compound  symmetry  system  functional  remark  result
NiFe4Nb2Zr  R3m, #160  double counting: fixed, bands: pbesol, kelvin: 600  PBEsol+DMFT at 600 K with a fixed double counting  -  percentage of magnetic-ion-derived states at the poorer edge of the DMFT gap E_g, reported as 0 if E_g is zero or set by a wide band 0.00 %
SnZnAg2S3  Cm, #8  -  r²SCAN+rVV10  -  V/N 21.0 Å³/atom
Mn2NdLaAs2Te2  P2_1/m, #11  (001) slab  r²SCAN+rVV10  4f levels left out  ionization energy 5.46 eV
CoY4Si2  Pnma, #62  -  r²SCAN  -  ΔH_f -0.54 eV per atom